Ir₃RhAl₄ (No. 10) | r²SCAN | density 11.85 g/cm³ | mean distance to the nearest neighbour 2.569 Å | lattice constant a 4.276 Å | lattice constant b 2.915 Å | lattice constant c 9.025 Å | β of the conventional cell 101.2 °